Calculated properties

Calculations on ScHfSn (space group P4/nmm, No. 129) with PBEsol (remark: without LO-TO splitting) yield a highest phonon wavenumber at q = 0 (without LO–TO splitting) of 202 cm⁻¹. Calculations on AsAt3 (space group R-3, No. 148) with B1WC yield a calculated E_gap of 2.49 eV. Calculations on GaH3 (space group Immm, No. 71) with r2SCAN+D3(BJ) (remark: doubtful) yield a nearest-neighbor distance averaged over all atoms of 1.742 angstrom, a lattice parameter b of 3.420 angstrom and an average of the 6 shortest interatomic distances from the Ga site of 1.752 angstrom. With rSCAN, we obtain for K2SnNbO6 (space group Fm-3m, No. 225) an average DOS within approximately ±0.2 eV of the Fermi level of 0.503 states/eV per atom. With SOGGA, we obtain for Hf2ZrSnSe8 (space group C2/m, No. 12) an average DOS within approximately ±0.4 eV of the Fermi level of 0.217 states/eV per atom. With rev-vdW-DF2, we obtain for Mg3ScS4 (space group Cmmm, No. 65) an average volume per atom of 17.6 Å^3/atom. Calculations on Ca3Mg2Cu2As4 (space group P-3m1, No. 164) with HSE06 yield a calculated minimum direct band gap of 1.413 eV and a direction-averaged hole mass mh (harmonic mean) of 0.172 mₑ. Calculations on Ta2VC (space group P63/mmc, No. 194) with PBEsol (remark: without LO-TO splitting) yield a highest phonon wavenumber at q = 0 (without LO–TO splitting) of 672 cm⁻¹. Calculations on AuCu5Sn2 (space group Amm2, No. 38) with MACE-MPA-0 (machine-learned potential) yield a lowest zone-center optical phonon frequency (negative if imaginary) of 56.88 cm⁻¹. With PBEsol, we obtain for BaMnFeP2 (space group I-4m2, No. 119) an average volume per atom of 17.5 Å^3/atom. Calculations on SnMoO4 (space group I41md, No. 109) with PBEsol (remark: not the ground state) yield an average volume per atom of 11.7 Å^3/atom. With r2SCAN, we obtain for MgCd2Hg2Te5 (space group R3m) (+2% biaxial strain in the (0001) plane, other dimensions held) (remark: without LO-TO splitting) a highest phonon wavenumber at q = 0 (without LO–TO splitting) of 246 cm⁻¹. Calculations on Sc2InGaS6 (space group Pm, No. 6) with HSE06+D3 yield a max. Γ phonon freq. (computed cell) of 399.7 cm⁻¹ and a ΔE_mix vs. P21/m ScInS3 and P21/m ScGaS3 of 7.842 meV atom⁻¹. With MACE-MPA-0 (machine-learned potential), we obtain for Ir2Al2Ge (space group P-3m1, No. 164) (remark: without LO-TO splitting) a highest phonon wavenumber at q = 0 (without LO–TO splitting) of 294 cm⁻¹. With vdW-DF2, we obtain for Na3VS2Se2 (space group Cmm2, No. 35) (remark: doubtful) a direction-averaged hole mass mh (harmonic mean) of 3.582 mₑ. Calculations on Ge2SeTe (space group R-3m, No. 166) with r2SCAN0 yield an average volume per atom of 24.1 Å^3/atom. Calculations on Na2LiNbS4 (space group P-42m, No. 111) with HSE06 (remark: doubtful) yield a direction-averaged hole mass mh (harmonic mean) of 3.434 mₑ. With HISS, we obtain for AlNi (space group Cmmm, No. 65) an average DOS within approximately ±0.4 eV of the Fermi level of 0.262 states/eV per atom. With r2SCAN+D3(BJ), we obtain for AuPS2 (space group Cm, No. 8) an average volume per atom of 21.6 Å^3/atom. Calculations on Mg3ZnO4 (space group Pm, No. 6) with BLYP yield a heat of formation of -2.60 eV/atom. With r2SCAN+D3(BJ), we obtain for Ag2Au2Br3Cl5 (space group P1, No. 1) an average volume per atom of 25.6 Å^3/atom. With HSE06, we obtain for Ga2AlBSb4 (space group P3m1, No. 156) a bulk modulus of 61 GPa. With LDA, we obtain for Sc2SiGeSe6 (space group R3, No. 146) a lowest zone-center optical phonon frequency (negative if imaginary) of 75.74 cm⁻¹. With r2SCAN, we obtain for SrMgPdZn (space group R3m, No. 160) a heat of formation of -0.45 eV/atom. Calculations on TiAu4Ag (space group C2/m, No. 12) (on the lattice of HfAu4Ag) with PBEsol yield a nearest-neighbor distance averaged over all atoms of 2.829 angstrom and an average of the 10 shortest interatomic distances from the Ti site of 2.855 angstrom. With rSCAN, we obtain for IrPtNiAl3 (space group P4mm) an average DOS within approximately ±0.2 eV of the Fermi level of 0.291 states/eV per atom. Calculations on HgZn3SeTe3 (space group R3m) (at 2 GPa) with HSE06 yield a calculated minimum direct band gap of 0.772 eV. With LDA, we obtain for Co2Sn3Si (space group Pn-3m, No. 224) an average volume per atom of 17.0 Å^3/atom. With vdW-DF-cx, we obtain for IrSnSe4 (space group C2/m, No. 12) an average volume per atom of 23.3 Å^3/atom. With EV93, we obtain for CsCdBiCl6 (space group P312, No. 149) a mean electronic dielectric constant ε∞ of 2.766, a zero-frequency electronic refractive index (directional average) of 1.663 and a ne − no of -0.130. With r2SCAN, we obtain for Li2PtS2 (space group Cmc21, No. 36) an average volume per atom of 16.5 Å^3/atom. Calculations on SrYIr4 (space group F-43m, No. 216) with r2SCAN-L yield a calculated E_gap of 0.00 eV.